Simulation summary

| Formula | Symmetry | System | Method | Result |
|---|---|---|---|---|
| ScYCS | P6₃mc | - | DFT (LDA) | density of states N(E) averaged over approximately E_F ± 0.2 eV 0.058 states/eV per atom |
| SnGe₄Si₇ | P3m1 | - | PET-MAD-S 1.6 (machine-learned potential) | atomic volume 22 A^3/atom |
| Mo₃W₂Nb₃ | Immm | under biaxial strain of +2% in the (001) plane | DFT (r2SCAN) | longest Nb bond length in the first coordination shell 3.266 Å; strain component in the direction normal to (001) -1.846 % |
| SnAlTi₆ | Pmm2 | - | DFT (r2SCAN) | ρ_calc 5.199 g/cm^3; average nearest-neighbor distance 2.789 Å; unit cell dimension a 4.706 Å; unit-cell parameter b 5.632 Å; unit cell dimension c 5.217 Å; mean bond length between the Al site and its 12 nearest neighbours 2.890 Å |
| NbWCd₂N₄ | P6̄m2 | - | DFT (r2SCAN) | unit cell dimension a 3.040 Å; unit cell dimension c 11.68 Å; ρ_calc 9.902 g/cm^3; average nearest-neighbor distance 2.212 Å; minimum first-shell distance around Nb 2.160 Å; longest Nb bond length in the first coordination shell 2.160 Å |
| NiFr₂H₄ | I4/mmm | - | hybrid DFT (HSE06) | electron effective mass 0.53 m_0 |
| NiPdSrSi₅ | Imm2 | fixed SrPdNiGa₅ cell | DFT (PBEsol) | density of states N(E) averaged over approximately E_F ± 0.2 eV 0.359 states/eV per atom |
| SnPb4S3Se2 | I4/mmm | - | hybrid DFT (HSE06) | atomic volume 27 A^3/atom |
| PdCo₉Fe₂ | P3m1 | - | DFT (r2SCAN) | density of states N(E) averaged over approximately E_F ± 0.4 eV 0.788 states/eV per atom; spin polarization near the Fermi level -66.79 %; maximum site-projected spin moment 2.852 μB |
| Co₂V₃ | C2/c | fixed Mn₃Co₂ cell | HSEsol | density of states N(E) averaged over approximately E_F ± 0.2 eV 0.628 states/eV per atom |
| C12Cl8N4O2 | C2/m | - | r2SCAN+D3(BJ) | harmonic mean of the directional hole effective masses 1.985 m_0 |
| CdZnCaSeO₆ | R3 | fixed CaZnCdTeO₆ cell | hybrid DFT (HSE06) | average nearest-neighbor distance 1.947 Å; mean bond length between the Se site and its 6 nearest neighbours 1.828 Å |